First-principles data

r2SCAN gives Cu2RhSr2 (space group Immm) a states at the Fermi level of 0.42 per eV per atom. r2SCAN gives Co7Ga2Y3 (space group R-3m) a states at the Fermi level of 0.60 per eV per atom. r2SCAN gives Zr4V2Zn3C3 (space group C2/c) a states at the Fermi level of 0.47 per eV per atom. r2SCAN gives GeRu2V (space group P4/mmm) a states at the Fermi level of 0.36 per eV per atom.